Calculated properties

Y2IrSi2 in C2/m, Rh substituting for Ir, 1 in 6 / DFT-r2SCAN / lattice constant a: 10.61 Å / lattice constant b: 4.207 Å / lattice constant c: 10.05 Å / mean distance from the doped site to its 4 nearest neighbours: 2.471 Å / change in volume per atom: 0.056 %
tetragonal CaLaZn in I4mm / DFT-r2SCAN / lattice constant a: 3.662 Å / lattice constant c: 13.70 Å